cubic CoCuPt (F-43m) was studied in PBE, where its total magnetic moment per atom equals 0.8 μ_B/atom.
tetragonal Bi2CdMn (P4/nmm) was studied in PW91, where its total magnetic moment per atom equals 0.0 μ_B/atom.
cubic Al16Eu6Pd7 (Fm-3m) was studied in PBE+U, where its total magnetic moment per atom equals 1.5 μ_B/atom.
Within LDA, VZn2Ge (P4/mmm) is found to have a total magnetic moment per atom of 0.0 μ_B/atom.